Computed values

compound, space group, method, result
CsPaO3, Pm-3m, HSE06 hybrid DFT, theoretical minimum vertical gap between the valence and conduction bands 4.93 eV; theoretical band gap with SOC 4.04 eV
KInO2, Fd-3m, HSE06 hybrid DFT, theoretical minimum vertical gap between the valence and conduction bands 3.53 eV